LAK on r²SCAN geometries predicts that an O atom (bonded to 3 In and 1 Zn at 2.09 to 2.24 Å) in amorphous indium gallium zinc oxide with an atomic ratio of In:Ga:Zn = 2:3:1 (defect-free quenched configuration #7) (remark: such values missed their lab check; a learned potential made the glass) has a quadrupole coupling C_Q of ¹⁷O of -3.70 MHz. HSE06 on r²SCAN geometries gives an O atom (bonded to 4 In; to 3 In and 1 Zn without the defect; 2.08 Å from the defect) at an O vacancy holding one H (charge +1; as H on metal; the missing O was bonded to 3 In; nearest metals In at 2.1 Å, In at 2.2 Å, In at 2.5 Å, Zn at 3.1 Å and Zn at 3.1 Å) in amorphous In-Zn-O with In:Zn = 2:1 (remark: such values missed their lab check; a learned potential made the glass) a quadrupole coupling C_Q of ¹⁷O of 3.51 MHz.